In the lab, BiFeO3 (perovskite) shows a saturation moment per atom of 0.01 μB (in a saturating field, 5 K, weak ferromagnetism of canted antiferromagnet, epitaxial film, SQUID magnetometry). Within DSH, rhombohedral BiFeO3 [R3c] (+2% biaxial strain in the (10-10) plane, other dimensions held) is found to have a magnetic moment per atom of 0.0 Bohr magnetons per atom.
Within r²SCAN, Cu3Au-type PtCu3 is found to have an average DOS within approximately ±0.4 eV of the Fermi level of 0.436 states/eV per atom and a maximum phonon frequency at Γ (simulation cell) of 248.6 cm-1.